First-principles data

In the lab, Ag2CdGeS4 (orthorhombic, Pna2_1, Pna21) shows a band gap of 2.32 eV.
Q: What does HSEsol give for Ag2CdGeS4 [Pc]?
A: The calculated band gap is 2.0 eV.